formula & space group & system & lab value & functional & remark & net spin moment [μ_B/atom] \\
\hline
CoRhFeSi & #216 & -1% uniaxial strain parallel to [001] & - & DFT (PBEsol) & - & 1.18 \\
MoLi$_{2}$NaF$_{6}$ & #148 & - & - & PBEsol+SOC & - & 0.30 \\
Cu$_{2}$Mg$_{2}$Eu$_{3}$P$_{4}$ & #164 & keeping the Ba$_{3}$Mg$_{2}$Cu$_{2}$P$_{4}$ lattice & - & DFT (PBEsol) & - & 1.91 \\
InGeCrF6 & P3 & +1.5% uniaxial strain along [11-20] & - & PBEsol+SOC & - & 0.33 \\
BaMnSn & P4/nmm & - & - & DFT (PBEsol) & - & 0.00 \\
FeCsF$_{6}$ & #166 & - & - & DFT (r2SCAN) & - & 0.38 \\
MnCs$_{2}$F$_{5}$ & #123 & - & - & DFT (r2SCAN) & - & 0.00 \\
Sr2FeCuO6 & R-3 & on the lattice of Sr2FeAuO6 & - & rev-vdW-DF2 & - & 0.37 \\
Ga$_{2}$CuRh$_{4}$Cr & #123 & under 7.5 GPa & - & DFT (PBEsol) & - & 0.00 \\
AgNiCo & #107 & - & - & DFT (r2SCAN) & - & 0.85 \\
AuMnSc$_{2}$C & #123 & under 2 GPa & - & hybrid DFT (HSE06) & not the ground state & 0.66 \\
WNiF$_{6}$ & #148 & - & - & MS-B86bl & - & 0.23 \\
spinel Ni$_{2}$GeO$_{4}$ & - & +2% equibiaxial strain in (001), other strain components zero & - & PBEsol0 & - & 0.57 \\
SnNi$_{4}$SiO$_{8}$ & #216 & - & - & DFT (PBEsol) & - & 0.57 \\
PtRh$_{2}$Co & #119 & keeping the RuRh$_{2}$Pt lattice & - & hybrid DFT (HSE06) & - & 0.95 \\
Ni$_{3}$Au & #221 & keeping the AuCu$_{3}$ lattice & unstrained Ni0.75Au0.25 (alloy, Fm-3m): saturation moment per atom 0.32 μB (quenched solid solution, from saturation magnetisation extrapolated to 0 K) & DFT (LDA) & - & 0.37 \\